DFT results

Formula  Symmetry  System  Method  Remark  Result
In-Ga-O in the amorphous phase (In:Ga at. ratio 3:1)  -  O atom (bonded to 2 In and 1 Ga; to 3 In and 1 Ga without the defect; 2.39 Å from the defect) at an O vacancy (charge 0; the missing O was bonded to 4 In; nearest metals In at 1.9 Å, In at 2.1 Å, In at 2.3 Å, In at 3.0 Å and Ga at 3.2 Å)  LAK on r2SCAN geometries  such values missed their lab check; a learned potential made the glass; it may ionize in a larger cell  oxygen-17 quadrupolar coupling C_Q 3.90 MHz
gas-phase dissociation AlH(nBu) → Al(nBu) + H  -  -  PBE0-D3(BJ)//ωB97X-D3(BJ)  not checked against measurements  bond dissociation energy D_0 2.09 eV
free pair of neutral beryllium and chlorine atoms  -  lowest electronic state found, relative to the separated-atom limit  scalar-relativistic MP2  not checked against measurements  interatomic potential at 1.3 Å 1.181 eV; interatomic potential at 1.4 Å -1.446 eV; interatomic potential at 1.5 Å -3.005 eV
a-InGaZnO (In:Ga:Zn = 2:1:2)  -  O atom (neighbours Ga at 1.84 Å (which has 3 O), Zn at 2.01 Å (4 O), In at 2.23 Å (5 O), Ga at 2.31 Å (5 O); 2.82 Å from the defect) at an O vacancy (charge +1; the missing O was bonded to 2 Ga and 1 Zn; nearest metals Ga at 1.6 Å, Ga at 1.9 Å, Zn at 2.1 Å, Zn at 3.0 Å and In at 3.2 Å)  LAK on r2SCAN geometries  a learned potential made the glass; this form is never the stable one in HSE06  atomic s spin population ρs in the PAW sphere 0.005 electrons; on-site p spin magnetisation within the PAW radius 0.054 electrons
reaction TiBr4(g) + 7/3 [AlI3]2(g) + 7/2 H2(g) → TiAl(s) + 1/6 AlBr3(g) + 7/2 AlBrI2(g) + 7 HI(g)  -  -  rev-vdW-DF2  this method missed its lab check, putting depositions too far uphill  reaction energy (electronic) 8.76 eV; Gibbs free energy of reaction at 200 °C and 1 bar partial pressure of each gas 5.42 eV; Gibbs free energy of reaction at 300 °C and 1 bar partial pressure of each gas 4.80 eV; Gibbs free energy of reaction at 400 °C and 1 bar partial pressure of each gas 4.19 eV
Ga₂O₃ in the amorphous phase  -  O atom (bonded to 3 Ga; 2.46 Å from the defect) at interstitial H (charge -1; as H on metal; nearest metals Ga at 1.5 Å, Ga at 2.3 Å, Ga at 3.0 Å, Ga at 3.4 Å and Ga at 3.5 Å)  LAK on r2SCAN geometries  such values missed their lab check; a learned potential made the glass; usually not the lowest form at this charge; includes a lasting rearrangement of the glass  oxygen-17 quadrupolar coupling C_Q 4.53 MHz
alpha-Al2O3  R-3c  S on O's site, net spin 0 μB at charge +2 and 1 μB at charge +1  HSE06 hybrid DFT  one charge is never the lowest (negative U)  mass-weighted structural difference ΔQ = (Σ mi ΔR_i²)^½ between charge states +2 and +1 3.95 amu^½ Å; largest atom displacement on changing charge state, +2/+1 0.63 Å
tetragonal P42/nmc ZrO₂ with Gd substituting 6.25% of the cation sites and charge-compensating vacancies on 1.56% of the O sites  -  +2% biaxial strain relative to the polar phase's (111) plane, lowest-energy orientation for this phase, one Zr₃₀Gd₂O₆₃ SQS cell  r2SCAN meta-GGA  not checked against measurements; the tetragonal cell is distorted, and is tetragonal only on average; 4f levels left out  calculated Eg (counting any defect levels) 4.4 eV
tetragonal MoSi₂  I4/mmm, tetragonal  Ge dissolved, element-rich limits at μi = μi(pure element) or where a vacancy formation energy reaches zero, other compounds neglected  r2SCAN meta-GGA  this method missed its lab check; may not be converged with the cell's size; this route is in doubt  activation energy for Si-vacancy-mediated diffusion at equilibrium under Mo-rich conditions, referenced to the most stable site 2.20 eV; activation energy for Si-vacancy-mediated diffusion at equilibrium under Si-rich conditions, referenced to the most stable site 2.91 eV
SiH₂Cl₂ adsorbed on bare wurtzite-phase ZnO(101̄0)  -  undissociated, 0.75 molecules/nm²  RPBE-D3//r2SCAN+rVV10  not checked against measurements; partly dissociated, with a bond stretched by over 18%; a bond of the surface opens  electronic adsorption energy ΔE_ads, exothermic negative -2.41 eV
tetragonal W₂N  I4₁/amd, tetragonal  Ti diffusing by the vacancy mechanism, occupying the W lattice site, associated with a missing W atom  optB86b-vdW on r2SCAN geometries  not checked against measurements; may be off by 1 eV or more, as the host rearranges round the W vacancy; the host's order may not be its lowest; activation energies built on it missed their lab check  barrier to long-range 3D migration 6.39 eV; energy of the highest solute–vacancy exchange transition state above the lowest-energy solute–vacancy pair 6.39 eV
a-InGaZnO₄ at a low density of 4.75 g/cm³  -  In atom (neighbours O at 2.05, 2.10 and 2.18 Å; H at 1.70 Å; nearest metal Zn at 2.99 Å; 1.7 Å from the defect) at an O vacancy holding two H (charge 0; as two H on metals; the missing O was bonded to 2 In and 1 Ga; nearest metals Ga at 1.9 Å, In at 2.3 Å, In at 2.3 Å, In at 3.5 Å and Zn at 4.0 Å)  r2SCAN meta-GGA  such values missed their lab check, which had only other elements; a learned potential made the glass  ¹¹⁵In nuclear quadrupole coupling constant (C_Q) -481 MHz; electric field gradient asymmetry parameter 0.09
Mo(111) surface with adsorbed Mo(cyclo[CCHCHCHCH])(CO)₂(NO)  -  -  optB88-vdW//rev-vdW-DF2  the same calculation in rev-vdW-DF2 missed its lab check  formation energy relative to Mo(s), CH₄(g), H₂O(g), NH₃(g) and H₂(g) 7.00 eV
HCl-induced rupture of the Zn–O bond of Zn(OH)(H₂O)₂–OIn(OH)₂(H₂O) in aqueous medium (cluster representing an oxide of In, Ga, Zn or Sn, like IGZO or ITO)  -  reactants plus 3 explicit H2O, preformed etchant complex conc. 1 M, incoming group attaches to the metal first  B3LYP-D4/C-PCM  this method missed its lab check; the metal has fewer neighbors than in many solids, so may react far more easily than its film; the metal may hold too few waters; ωB97M-V's barriers on metals are below measured ones; forms with a further bridge, which can be much lower, were left out  free energy difference at 25 °C between the two points that fix the ωB97M-V barrier (upper minus lower) 31.4 kJ mol⁻¹
reaction Rh(acac)(CO)2* → Rh(CO)2* + acac* on Rh(111) precovered with 23.5 B per nm²  -  1.57 nm² cell, acac: acetylacetonate  RPBE//rev-vdW-DF2  the layer has a lower arrangement that the search missed; the saddle has no imaginary mode on a rigid slab; the surface itself rearranges; the search may have missed a lower arrangement of the layer  apparent activation energy relative to the gas-phase reactant 0.50 eV
monoclinic ordered Hf₀.₅Zr₀.₅O₂  P2₁, monoclinic  C replacing Hf, ordered alloy  HSE06 hybrid DFT  the carriers may be the host's own; a charge may not be stable; the host's gap may be too narrow  E(2+/0) - E_VBM 0.96 eV; E_CBM - E(2+/0) 4.79 eV
AlSb  F-43m  Zn on Al's site, with the pure elements as reservoirs  rev-vdW-DF2 with HSE06 band edges  not checked against measurements  E_form (EF at midgap) 0.26 eV; defect charge state q (EF at midgap) -1 e
zinc-blende Ge₀.₅Si₀.₅  -  Mn replacing Si, ordered host lattice, charge-neutral defect with 3 unpaired electron spins, N_defect = 1 x 10^20 cm^-3  PBEsol (partly with r2SCAN force constants) + T-matrix and Boltzmann transport  the same calculation in r2SCAN missed its lab check; leaves out scattering by the defect's spin or reorientation; rough, as its electronic state depends on the k-points; the real, disordered material conducts heat much less well  phonon thermal conductivity at 200 K 33.3 W/m·K; phonon thermal conductivity at 400 K 21.6 W/m·K; phonon thermal conductivity at 600 K 16.7 W/m·K
pristine Ru(0001)  -  bis(ethylcyclopentadienyl)ruthenium adsorbed on a full inhibitor layer of butanoic acid (bound by nPrCOOH → C4H7O2* + ½ H2; 6.3 per nm²), less one molecule per cell,, supercell area of 1.57 nm²  rev-vdW-DF2//r2SCAN+rVV10  not checked against measurements  molecular adsorption energy, E(surface + molecule) − E(surface) − E(molecule) -0.43 eV
Si-substituted Pca2₁ Hf₀.₅Zr₀.₅O₂, 6.25% of cation sites  -  0% biaxial strain relative to the polar phase's (111) plane, lowest-energy orientation for this phase, one Hf₁₅Zr₁₅Si₂O₆₄ SQS cell  r2SCAN+rVV10  not checked against measurements  shortest pseudocubic lattice parameter 5.029 Å; intermediate pseudocubic lattice constant 5.039 Å; longest pseudocubic lattice parameter 5.276 Å
vanadium-for-tungsten substitution paired with an adjacent hydrogen adatom in free-standing 2H-phase monolayer WS₂  -  -  rev-vdW-DF2  -  lowest-energy charge state for a mid-gap Fermi level 0.00 e
perovskite cell of 4 SrTiO₃ units with 1 of its titanium atoms replaced by zirconium  -  fully strained (001) epi film on SrVO₃, SG P4, pc axes a ≤ b  r2SCAN+rVV10  this method missed its lab check; for one orientation of the dopants; the cell is polar, so this may be a frozen ferroelectric's response; r2SCAN+rVV10 missed a lab check of how strain shifts anatase's soft mode; omits the quantum motion that keeps real SrTiO3 non-polar  frequency of the a-polarised soft phonon 150 cm-1; wavenumber of the soft transverse optical phonon polarised along b 150 cm-1; soft-mode frequency (E ∥ c) 155 cm-1; relative weight of the soft mode in the phonon part of the permittivity (E ∥ a) 0.16; Δε_soft/ε_ion along b 0.16; relative weight of the soft mode in the phonon part of the permittivity (E ∥ c) 0.42
In-Ga-O in the amorphous phase (In:Ga at. ratio 1:1)  -  O atom (bonded to 3 In; to 3 In and 1 Ga without the defect; 2.32 Å from the defect) at an O vacancy holding one H (charge +1; as H on metal; the missing O was bonded to 2 In and 2 Ga; nearest metals In at 2.2 Å, Ga at 2.4 Å, Ga at 2.4 Å, In at 2.8 Å and Ga at 3.4 Å)  LAK on r2SCAN geometries  such values missed their lab check; a learned potential made the glass; the sign means little, as η is near 1  oxygen-17 quadrupolar coupling C_Q 4.34 MHz
Ti(HF)(NH)F/TiN(100) with mixed N/Ti termination  -  -  rev-vdW-DF2  some starts fell apart, so it may be short-lived  Bader net charge Q_ads -0.37 e; change in work function due to adsorption of one adsorbate per 1.07 nm² 0.47 eV; highest harmonic vibrational frequency of the adsorbate 3435 cm-1